Computed values

[r2SCAN meta-GGA] Sr₄Mg₆F₁₉ (space group I23, cubic): mean interband ε″ (800–2500 nm) = 0.54
[r2SCAN meta-GGA] V₇Ge (space group I4/mmm, tetragonal): shear modulus G = 64.5 GPa, elastic modulus = 171 GPa, Poisson's ratio (μ) = 0.32, density = 6.60 g/cc, bulk modulus B = 160 GPa, universal elastic anisotropy index = 0.02
[r2SCAN meta-GGA] LaPdAu2Zn2 (space group Cmmm): number of 5d electrons per gold atom in filled states = 9.6, Au 5d-band center vs. EF (occupied states) = -5.09 eV, number of 3d electrons per zinc atom in filled states = 10, Zn 3d-band center vs. EF (occupied states) = -7.58 eV
[r²SCAN+rVV10] Ta₄Ni₃S₁₆ (space group C2/m, monoclinic): mean atoms-in-molecules (AIM) charge on Ni = 0.68 e, mean atoms-in-molecules (AIM) charge on Ta = 2.12 e, mean atoms-in-molecules (AIM) charge on S = -0.66 e
[r²SCAN+U] Sr₃Fe₂NbO₉ (space group P3̄m1, trigonal): saturation magnetization = 0.57 T, P(EF) = 100 %
[r²SCAN+rVV10] SnGe₂Se₃ (space group P2₁/m, monoclinic): formation enthalpy = -0.28 eV/atom
[r²SCAN shifted to the HSE06 gap] Sr₈PtSi₂O₁₄ (space group C2, monoclinic): n∞ = 1.84, high-frequency dielectric constant ε∞ = 3.39, n at 589 nm = 1.87, birefringence in the long-wavelength limit = 0.051, optical anisotropy Δn (589 nm) = 0.054, Vd = 39
[r2SCAN meta-GGA] Zr₄GaSnC₂ (space group P6̄m2, hexagonal) (remark: metallic, and in good metals electrons carry most of the heat): electronic thermal conductivity κe at 300 K estimated using the Wiedemann-Franz law = 34 W/m-K, K/μ = 1.46, longitudinal speed of sound = 6.21 km s⁻¹, transverse sound velocity = 3.72 km s⁻¹, Debye velocity = 4.11 km s⁻¹, Debye temp. = 471 K, κ_min = 1.1 W/m-K